Computed values

PBEsol predicts that Pb4SSeTe2 (P2/m) has a total energy with respect to the Cmmm-ordered phase of -44.35 meV/atom.
EAM (force field) gives FeCo2Pt5 (Amm2) a total energy with respect to the Cmmm-ordered phase of -7.140 meV/atom.